{"formula": "Sc3Se(001) surface", "sg": "Cmcm", "case": "film thickness 16.9 Å", "xc": "HSE06 hybrid DFT", "vacuum work function [eV]": 3.14}
{"formula": "Nb4W3", "case": "(0001) surface slab, ~13 Å thick ({111} of the parent cubic lattice), outermost W replaced by Mo", "xc": "vdW-DF-cx", "vacuum work function [eV]": 4.24}
{"formula": "W4Mn(100) surface", "sg": "I4/m", "case": "film thickness 3.4 Å", "xc": "HISS", "remark": "doubtful", "vacuum work function [eV]": 3.86}
{"formula": "HfCoSi", "sg": "Pnma", "case": "(010) surface, 7.6 Å film", "xc": "DFT (PBEsol)", "vacuum work function [eV]": 4.44}
{"formula": "rock-salt tin monoarsenide(110) surface", "sg": "Fm-3m", "case": "film thickness 4.0 Å", "xc": "DFT (PBEsol)", "vacuum work function [eV]": 4.96}
{"formula": "ScZrTiAl(100) surface", "sg": "P4/nmm", "case": "film thickness 8.3 Å", "xc": "MS1", "vacuum work function [eV]": 3.43}
{"formula": "TiIn(100) surface", "sg": "Pmma", "case": "film thickness 9.7 Å", "xc": "r2SCAN+SOC", "vacuum work function [eV]": 4.25}
{"formula": "Hf3PtS4Te4", "sg": "P2/m", "case": "nanosheet, 1L nanosheet", "xc": "r2SCAN+D3(BJ)", "vacuum work function [eV]": 4.97}
{"formula": "Ir3Rh", "case": "(111) surface slab, thickness ≈ 9 Å, Zr substituted for the outermost Rh", "xc": "TM", "vacuum work function [eV]": 4.69}
{"formula": "BaZn2AsSb", "sg": "P4/nmm", "case": "(100) surface, 7.3 Å film", "xc": "optB88-vdW", "vacuum work function [eV]": 3.83}
{"formula": "V5W4Ru(101) surface", "sg": "P4/mmm", "case": "film thickness 8.9 Å", "xc": "r2SCAN+D3(BJ)-ATM", "vacuum work function [eV]": 3.84}
{"formula": "EuCuOSe", "sg": "P4/nmm", "case": "(100) surface, 3.9 Å film", "xc": "DFT (PBEsol)", "vacuum work function [eV]": 5.02}
{"formula": "Mg2LaY2(001) surface", "sg": "Cmcm", "case": "film thickness 11.0 Å", "xc": "vdW-DF-C09", "vacuum work function [eV]": 2.71}
{"formula": "NbFe2Te3", "sg": "P21/m", "case": "nanosheet, 2 layers thick", "xc": "DFT-LDA", "vacuum work function [eV]": 4.68}
{"formula": "Sc4Cu2ZnAl(11-20) surface", "sg": "R-3m", "case": "film thickness 9.3 Å", "xc": "r2SCAN meta-GGA", "vacuum work function [eV]": 3.70}
{"formula": "ScRu2P2", "sg": "I4/mmm", "case": "(100) surface, 6.0 Å film", "xc": "r2SCAN+SOC", "vacuum work function [eV]": 4.50}
{"formula": "Ni2AuSn4(11-20) surface", "sg": "R-3m", "case": "film thickness 4.2 Å", "xc": "r2SCAN+rVV10", "vacuum work function [eV]": 4.57}
{"formula": "YO", "sg": "R-3m", "case": "(11-20) surface, 10.7 Å film", "xc": "r2SCAN meta-GGA", "vacuum work function [eV]": 2.66}
{"formula": "Ta2Nb2Mn(001) surface", "sg": "I4/mmm", "case": "film thickness 8.1 Å", "xc": "DFT (PBEsol)", "vacuum work function [eV]": 4.13}
{"formula": "Ru2Rh2NiAl5", "case": "(110) film, about 8 Å thick, with Ir for the outermost Ru", "xc": "HSE06 hybrid DFT", "vacuum work function [eV]": 4.84}
{"formula": "YScAu2Ga2", "case": "(11-20) surface slab, thickness ≈ 9 Å, Cu substituted for the outermost Au", "xc": "rev-vdW-DF2", "vacuum work function [eV]": 4.32}
{"formula": "Fe2CoNi3(11-20) surface", "sg": "P-3m1", "case": "film thickness 4.9 Å", "xc": "HSEsol", "remark": "doubtful: the cells may be in different spin or electronic states, so their differences needn't come from the stated change", "vacuum work function [eV]": 3.95}
{"formula": "Sr3PtGa3Ge2(10-10) surface", "sg": "P-62m", "case": "film thickness 6.2 Å", "xc": "r2SCAN meta-GGA", "vacuum work function [eV]": 2.98}
{"formula": "SrGa5", "sg": "P6/mmm", "case": "(11-20) surface, 4.6 Å film", "xc": "vdW-DF2", "vacuum work function [eV]": 4.01}
{"formula": "Sc4RhCu2Ga(10-10) surface", "sg": "R-3m", "case": "film thickness 4.0 Å", "xc": "DFT (PBEsol)", "vacuum work function [eV]": 3.28}
{"formula": "FeCo2Ni2", "sg": "R-3m", "case": "(0001) surface, 10.1 Å film", "xc": "DFT (PBEsol)", "vacuum work function [eV]": 5.26}
{"formula": "Ti2Pt", "sg": "I4/mmm", "case": "(100) surface, 6.3 Å film", "xc": "r2SCAN meta-GGA", "vacuum work function [eV]": 3.64}
{"formula": "Ag3GeS4(010) surface", "sg": "Pmn21", "case": "film thickness 13.6 Å", "xc": "DFT (PBEsol)", "vacuum work function [eV]": 5.84}
{"formula": "CoPt2Al4(0001) surface", "sg": "R-3m", "case": "film thickness 6.8 Å", "xc": "HSEsol+SOC", "remark": "doubtful", "vacuum work function [eV]": 4.62}
{"formula": "Sc2Pd2Ge", "sg": "C2/c", "case": "(100) surface, 8.5 Å film", "xc": "SG4", "vacuum work function [eV]": 3.12}
{"formula": "Pd8AuIn2(001) surface", "sg": "Immm", "case": "film thickness 18.0 Å", "xc": "HSE06 hybrid DFT", "vacuum work function [eV]": 4.71}
{"formula": "Ag4Al", "sg": "I4/m", "case": "(110) surface, 4.5 Å film", "xc": "HISS", "remark": "doubtful", "vacuum work function [eV]": 3.82}